Computed values

Q: What does PBE+D3(BJ) give for YNbSe4 [P-6m2] (remark: without LO-TO splitting)?
A: The highest Γ-point phonon frequency is 256 cm⁻¹.

Q: What does GGA-PBE give for γ-Ge<sub>3</sub>N<sub>4</sub> [Fd-3m, cubic]?
A: The computed band gap is 2.0 eV.

Task: estimate the HSE06@PBE result for ordered AlP<sub>0.5</sub>As<sub>0.5</sub> [Pm, monoclinic] (+0.8% strain applied along the [010] axis).
Answer: computed direct gap E<sub>g</sub>,dir 2.046 eV

Task: estimate the HSE result for an ultrathin sheet of GeBiSbTe4 (biaxial in-plane strain ε = +1%) (remark: doubtful).
Answer: VBM depth below vacuum 5.0 eV